{"formula": "tetragonal ZrO2:Lu,Ta (P42/nmc, 6.25% Lu and 6.25% Ta relative to all cations)", "case": "stress-free, one quasi-random Zr28Lu2Ta2O64 cell", "xc": "r2SCAN+rVV10", "mass density [g cm⁻³]": 6.615, "effective polar phonon frequency ω_eff [cm^-1]": 201}
{"formula": "(111) intrinsic stacking fault in a zinc-blende Ga0.5Al0.5As random alloy", "case": "without segregation", "xc": "HSE06 on r2SCAN geometries", "remark": "the same calculation in r2SCAN missed its lab check", "fault energy per unit area [mJ/m²]": 32.2}
{"formula": "monoclinic HfO2 of space group P21/c doped with Y (3.12% of cation sites) and Sc (3.12% of cation sites), compensated by vacancies on 1.56% of O sites", "case": "stress-free, one quasi-random Hf30YScO63 cell", "xc": "r2SCAN+rVV10", "remark": "not checked against measurements", "energy difference from the polar Pca2_1 phase, E − E(Pca2_1) [meV per formula unit]": -40.4}
{"formula": "clean Si(001)-(2×1) surface", "case": "band of the Si-Si stretch of SiH2 bonded to Cl and Si (mixed with the motion of the slab's own bonds; one mode per cell) at the reacting site after the step SiH3Cl(g) → SiH2Cl* + H* (at the two atoms of one dimer (bare Si and bare Si)), 2.4 nm² cell", "xc": "rev-vdW-DF2", "remark": "not checked against measurements; the product may have lower forms", "infrared intensity per cell for polarization perpendicular to the surface [km/mol]": 0.4}
{"formula": "amorphous SiO2 with 4.1 OH/nm²", "case": "reaction O-H* + HfCp2Me2 → O-Hf(C5H5)2Me* + CH4 (HfCp2Me2 = bis(cyclopentadienyl)dimethylhafnium) at a full inhibitor layer of butylphosphonic acid (bound by BuPO3H2 + OH* → PC4H10O3* + H2O; 3.4 per nm²), 1.45 nm² cell, gas at 10 Pa", "xc": "transition-state theory on optB88-vdW//r2SCAN+rVV10", "remark": "not checked against measurements; from a constrained structure, not a true saddle; one patch of a glass that a learned potential made; the slab has a lower form; with estimated vibrations", "log k (base 10, k in s⁻¹) for the surface reaction from the adsorbed state at 250 °C": -19.5}
{"formula": "layer of Ti adatoms on the Si-terminated TiSi(210) surface (b < c < a setting)", "case": "0.97 nm² cell", "xc": "r2SCAN+rVV10//rev-vdW-DF2", "remark": "not checked against measurements; lies above a mixture of thinner and denser layers in rev-vdW-DF2", "E_f per adsorbate at 4.1 nm⁻² (average, referenced to bulk Ti) [eV]": 0.68}
{"formula": "gas-phase reaction Sc(NiPr2)3 → Sc(NiPr2)2 + NiPr2", "xc": "a collision-limit estimate on PBE0-D3(BJ)", "remark": "not checked against measurements", "log10(k∞,max/s⁻¹) at 200 °C": -18.2, "log10(k∞,max/s⁻¹) at 300 °C": -11.3, "log10(k∞,max/s⁻¹) at 400 °C": -6.4}
{"formula": "bare W(110) surface", "case": "Cl atom (in C10H9ClHf; bonded to Hf, and to 2 W of the surface) of reacted HfCp2Cl2 (split into C10H9ClHf (on W), H (on W) and Cl (on W)), coverage 0.88 per nm²", "xc": "PBEsol ΔSCF on r2SCAN+rVV10 geometries", "remark": "not checked against measurements; other products may be lower", "core-level Cl 2p3/2 binding-energy shift (relative to Cl bonded to Hf in gaseous HfCp2Cl2, after adding the adsorbate-free surface's work function) [eV]": 0.13}